According to LDA+SOC, Zn2Cd3Te5 (I-4m2) (remark: doubtful: it includes the strain energy of another functional's geometry) has a formation energy per atom of -0.34 eV per atom.